DFT results

Calculations on a (001)-oriented polar orthorhombic HfO2 film (space group Pca2_1) between two short-circuited CoAl(110) electrodes (8 cation planes thick, CsCl-type CoAl strained to fit the film, abrupt single-domain model, polarization counted from cubic fluorite) with r2SCAN+rVV10 (remark: the same calculation in HSE06 missed its lab check; the electrode is strained by up to 7.3%) yield a Schottky barrier for electrons ΦBn (P away from the contact) of 1.73 eV, a φBn at the interface where P points from the film into the electrode of 2.67 eV, a hole SBH at the interface on the tail side of the polarization vector of 3.31 eV and an EF − EV at the interface that the polarisation points towards of 2.37 eV.
Calculations on a shorted capacitor of wurtzite Ga0.67Sc0.33N (0001) between Pt(111) electrodes (8 cation planes thick, ordered alloy with zigzag chains of the rarer cation, fcc Pt strained to fit the film, abrupt single-domain model) with RPBE on r2SCAN+rVV10 geometries (remark: the same calculation in HSE06 missed its lab check) yield a Schottky barrier for electrons ΦBn (P away from the contact) of 1.92 eV, a φBn at the interface where P points from the film into the electrode of 2.18 eV, a hole SBH at the interface on the tail side of the polarization vector of 1.27 eV and an EF − EV at the interface that the polarisation points towards of 1.01 eV.
Calculations on a short-circuited capacitor of tetragonal P4mm KNbO3(001) with TiN(001) electrodes (17 cation planes thick, ending in NbO2, rock-salt TiN strained to fit the film, abrupt single-domain model) with PBEsol on r2SCAN+rVV10 geometries (remark: the same calculation in HSE06 missed its lab check; the electrode is strained by up to 6.0%; sensitive to the k-mesh; carriers spilled into the film in r2SCAN+rVV10, so barriers and fields reflect a pinned band edge, not the interface) yield a Schottky barrier for electrons ΦBn (P away from the contact) of -0.38 eV, a φBn at the interface where P points from the film into the electrode of -0.40 eV, a hole SBH at the interface on the tail side of the polarization vector of 1.93 eV and an EF − EV at the interface that the polarisation points towards of 1.95 eV.
With RPBE on r2SCAN+rVV10 geometries, we obtain for a short-circuited capacitor of orthorhombic Pca2_1 Hf0.5Zr0.5O2(001) with NbN(001) electrodes (8 cation planes thick, ordered alloy, rock-salt NbN strained to fit the film, abrupt single-domain model, polarization counted from cubic fluorite) (remark: the same calculation in HSE06 missed its lab check; the electrode is strained by up to 6.6%; the film became distorted at an interface) a Schottky barrier for electrons ΦBn (P away from the contact) of 1.89 eV, a φBn at the interface where P points from the film into the electrode of 1.16 eV, a hole SBH at the interface on the tail side of the polarization vector of 2.26 eV and an EF − EV at the interface that the polarisation points towards of 2.99 eV.
With r2SCAN+rVV10, we obtain for a short-circuited metal-insulator-metal stack (metal: Al(111), insulator: wurtzite Zn0.67Mg0.33O(0001)) (8 cation planes thick, ordered alloy with zigzag chains of the rarer cation, fcc Al strained to fit the film, single domain) (remark: the same calculation in HSE06 missed its lab check; an electrode reconstructed; an interface reacted; carriers spilled into the film in r2SCAN+rVV10, so barriers and fields reflect a pinned band edge, not the interface) a Schottky barrier for electrons ΦBn (P away from the contact) of -0.30 eV, a φBn at the interface where P points from the film into the electrode of -0.31 eV, a hole SBH at the interface on the tail side of the polarization vector of 2.44 eV and an EF − EV at the interface that the polarisation points towards of 2.45 eV.
Calculations on a wurtzite Al0.75Sc0.25N(0001) film sandwiched between Si-terminated CoSi2(111) electrodes under short-circuit conditions (8 cation planes thick, ordered alloy with zigzag chains of the rarer cation, fluorite-type CoSi2 strained to fit the film, abrupt single-domain model) with PBEsol on r2SCAN+rVV10 geometries (remark: the same calculation in HSE06 missed its lab check; an electrode reconstructed) yield a Schottky barrier for electrons ΦBn (P away from the contact) of 1.16 eV, a φBn at the interface where P points from the film into the electrode of 1.58 eV, a hole SBH at the interface on the tail side of the polarization vector of 2.44 eV and an EF − EV at the interface that the polarisation points towards of 2.02 eV.
Calculations on a short-circuited Al(001)/KNbO3(001)/Al(001) capacitor with a tetragonal P4mm film (17 cation planes thick, ending in KO, fcc Al strained to fit the film, abrupt single-domain model) with PBEsol with a finer k-mesh on r2SCAN+rVV10 geometries (remark: the same calculation in HSE06 missed its lab check; an electrode reconstructed; sensitive to the k-mesh; carriers spilled into the film in r2SCAN+rVV10, so barriers and fields reflect a pinned band edge, not the interface) yield a Schottky barrier for electrons ΦBn (P away from the contact) of -0.09 eV, a φBn at the interface where P points from the film into the electrode of -0.41 eV, a hole SBH at the interface on the tail side of the polarization vector of 1.63 eV and an EF − EV at the interface that the polarisation points towards of 1.94 eV.
With spin-polarized r2SCAN+rVV10 on geometries relaxed without spin, we obtain for a shorted capacitor of wurtzite Al0.67Sc0.33N (0001) between Al-ended CoAl(001) electrodes (8 cation planes thick, ordered alloy with zigzag chains of the rarer cation, CsCl-type CoAl strained to fit the film, abrupt single-domain model) (remark: the same calculation in HSE06 missed its lab check; sensitive to spin) a Schottky barrier for electrons ΦBn (P away from the contact) of 0.72 eV, a φBn at the interface where P points from the film into the electrode of 1.38 eV, a hole SBH at the interface on the tail side of the polarization vector of 2.66 eV and an EF − EV at the interface that the polarisation points towards of 2.01 eV.
With spin-polarized r2SCAN+rVV10 on geometries relaxed without spin, we obtain for a short-circuited metal-insulator-metal stack (metal: Pd(111), insulator: wurtzite AlN(0001)) (8 cation planes thick, fcc Pd strained to fit the film, abrupt single-domain model) (remark: the same calculation in HSE06 missed its lab check) a Schottky barrier for electrons ΦBn (P away from the contact) of 3.61 eV, a φBn at the interface where P points from the film into the electrode of 3.23 eV, a hole SBH at the interface on the tail side of the polarization vector of 1.30 eV and an EF − EV at the interface that the polarisation points towards of 1.68 eV.
Calculations on a short-circuited metal-insulator-metal stack (metal: Pt(001), insulator: wurtzite AlN(0001)) (8 cation planes thick, fcc Pt strained to fit the film, abrupt single-domain model) with r2SCAN+rVV10 (remark: the same calculation in HSE06 missed its lab check) yield a Schottky barrier for electrons ΦBn (P away from the contact) of 3.45 eV, a φBn at the interface where P points from the film into the electrode of 3.62 eV, a hole SBH at the interface on the tail side of the polarization vector of 1.49 eV and an EF − EV at the interface that the polarisation points towards of 1.31 eV.
With LDA on r2SCAN+rVV10 geometries, we obtain for a short-circuited thin-film capacitor of (001)-oriented P4mm BaTiO3 contacted by the RuO2 planes of two SrRuO3(001) electrodes (13 cation planes thick, ending in BaO, cubic perovskite SrRuO3 strained to fit the film, abrupt single-domain model) (remark: the same calculation in HSE06 missed its lab check; sensitive to spin; a band edge may be pinned at the Fermi level) a Schottky barrier for electrons ΦBn (P away from the contact) of 0.65 eV, a φBn at the interface where P points from the film into the electrode of 0.15 eV, a hole SBH at the interface on the tail side of the polarization vector of 1.09 eV and an EF − EV at the interface that the polarisation points towards of 1.60 eV.
Calculations on a short-circuited metal-insulator-metal stack (metal: Ir(111), insulator: wurtzite Al0.67Sc0.33N(0001)) (8 cation planes thick, ordered alloy with zigzag chains of the rarer cation, fcc Ir strained to fit the film, abrupt single-domain model) with PBEsol with a finer k-mesh on r2SCAN+rVV10 geometries (remark: the same calculation in HSE06 missed its lab check) yield a Schottky barrier for electrons ΦBn (P away from the contact) of 1.26 eV, a φBn at the interface where P points from the film into the electrode of 1.69 eV, a hole SBH at the interface on the tail side of the polarization vector of 1.58 eV and an EF − EV at the interface that the polarisation points towards of 1.15 eV.
Calculations on a shorted ferroelectric capacitor with P4mm KNbO3(001) meeting the terminal Ni plane of NiAl(001) at both interfaces (17 cation planes thick, ending in NbO2, CsCl-type NiAl strained to fit the film, abrupt single-domain model) with r2SCAN+rVV10 (remark: the same calculation in HSE06 missed its lab check; sensitive to the k-mesh; carriers spilled into the film in r2SCAN+rVV10, so barriers and fields reflect a pinned band edge, not the interface) yield a Schottky barrier for electrons ΦBn (P away from the contact) of -0.04 eV, a φBn at the interface where P points from the film into the electrode of -0.44 eV, a hole SBH at the interface on the tail side of the polarization vector of 2.02 eV and an EF − EV at the interface that the polarisation points towards of 2.42 eV.
Calculations on a Pca2_1 Hf0.5Zr0.5O2(111) ferroelectric capacitor with Pd(111) electrodes under short-circuit boundary conditions (6 cation planes thick, ordered alloy, fcc Pd strained to fit the film, abrupt single-domain model, polarization counted from cubic fluorite) with LDA on r2SCAN+rVV10 geometries (remark: the same calculation in HSE06 missed its lab check) yield a Schottky barrier for electrons ΦBn (P away from the contact) of 2.03 eV, a φBn at the interface where P points from the film into the electrode of 1.87 eV, a hole SBH at the interface on the tail side of the polarization vector of 1.94 eV and an EF − EV at the interface that the polarisation points towards of 2.10 eV.
Calculations on a short-circuited metal-insulator-metal stack (metal: Ni(111), insulator: wurtzite AlN(0001)) (8 cation planes thick, fcc Ni strained to fit the film, abrupt single-domain model) with r2SCAN+rVV10 (remark: the same calculation in HSE06 missed its lab check) yield a Schottky barrier for electrons ΦBn (P away from the contact) of 2.94 eV, a φBn at the interface where P points from the film into the electrode of 3.17 eV, a hole SBH at the interface on the tail side of the polarization vector of 1.99 eV and an EF − EV at the interface that the polarisation points towards of 1.76 eV.
Calculations on a wurtzite ZnO(0001) film sandwiched between Nb-terminated NbN(111) electrodes under short-circuit conditions (8 cation planes thick, rock-salt NbN strained to fit the film, single domain) with PBEsol on r2SCAN+rVV10 geometries (remark: the same calculation in HSE06 missed its lab check; an interface reacted; carriers spilled into the film in r2SCAN+rVV10, so barriers and fields reflect a pinned band edge, not the interface) yield a Schottky barrier for electrons ΦBn (P away from the contact) of -1.04 eV, a φBn at the interface where P points from the film into the electrode of -0.34 eV, a hole SBH at the interface on the tail side of the polarization vector of 1.75 eV and an EF − EV at the interface that the polarisation points towards of 1.05 eV.